DFT results

| Formula | Symmetry | System | Functional | Remark | Result |
|---|---|---|---|---|---|
| MoPt₃Cu₂ | P4/mmm | - | EAM (force field) | without LO-TO splitting | highest optical phonon frequency at Γ 224 1/cm |
| Cs₃CdBr₅ | I4/mcm | neutral Cs vacancy (11-fold site), 36-atom cell, from the pure elements | PET-OMat-S (machine-learned potential) | - | defect formation energy 3.69 eV |
| Fe₄Pt₄Pd₂MnNi₅ | P2/m | - | r2SCAN meta-GGA | - | net magnetic moment μ 1.47 Bohr magnetons per atom |
| CaY₄Rh₅ | P4/mmm | - | optB88-vdW | doubtful: it includes the strain energy of another functional's geometry | heat of formation -0.75 eV/atom |
| Ba₃SrFe₂O₉ | P-3m1 | neutral Fe vacancy, 45-atom cell, from the pure elements | r2SCAN meta-GGA | not the ground state; doubtful | defect formation energy 9.23 eV |
| Ru3NiAl6 | Amm2 | (010) surface, 6.5 Å film | DFT-LDA | - | electron work function 4.71 eV |
| MgZrSe₂ | P6₃/mmc | (11-20) surface plane, 9.3 Å film | HSE06 hybrid DFT | doubtful: the gap is so narrow that the bands may be crossed or inverted | computed band-gap energy 0.11 eV |
| MgMnSn | P4/nmm | Ca substituting for Mg, 1 in 8 | DFT-LDA | - | electronic DOS in a window of about ±0.4 eV centered on the Fermi energy 0.624 states/eV per atom; near-EF spin polarization -32.06 %; net spin magnetisation per cell 28.77 μ_B; largest atomic spin magnetic moment 3.912 μ_B |